Computed values

compound & theory & remark & adatom hop rate per path along the easy diffusion direction at 25 °C [s⁻¹] & adatom hop rate per path along the easy diffusion direction at 100 °C [s⁻¹] & adatom hop rate per path along the easy diffusion direction at 250 °C [s⁻¹] & adatom hop rate per path along the easy diffusion direction at 400 °C [s⁻¹] \\
\hline
single Ru adatom on Mo(110) with Ir in a quarter of its top layer & transition-state theory on r²SCAN+rVV10 & not checked against measurements; the added element's arrangement is assumed & 0.0028 & 2.8 & 7200 & 560000 \\